Compound & Space group & Method & Result \\
\hline
PbMgZnF6 & P-31c & DFT (r2SCAN) & VB1–VB2 splitting 0.48 eV \\
Cu3Ga7 intermetallic & Im-3m & DFT (r2SCAN) & shear modulus G 26.8 GPa; modulus of elasticity in tension 72.8 GPa; Poisson ratio 0.36; mass density 7.13 g/cc; bulk modulus 86.6 GPa; A^U 0.03 \\
Y2MgCu4Ga3 & P-4m2 & DFT (r2SCAN) & unscreened Drude plasma frequency ħω_p 5.21 eV; smallest principal Drude plasma energy ħω_p 4.23 eV; lowest-energy plasmon 13.57 eV; −ε1/ε2 at 633 nm 1.4; solar absorptance of an opaque sample 32 %; T_lum (film thickness 10 nm) 50 % \\
vanadium gallium carbide V3GaC & Cmcm & DFT (r2SCAN) & volume 12 Å^3/atom \\